We ran r2SCAN on HSE06 geometries on Ca on Hf's site next to a vacancy of O in monoclinic HfO2 (space group P21/c) (charge -1, spin 1/2, on the O site with 3 Hf at a mean 2.08 Å, about C1 symmetry, nucleus: O with 4 Hf at 2.08 to 2.25 Å, 4.92 Å from the atom with the most spin) (remark: the sign means little, as η is near 1) and found that its quadrupole coupling eQVzz/h of ¹⁷O is -0.73 MHz.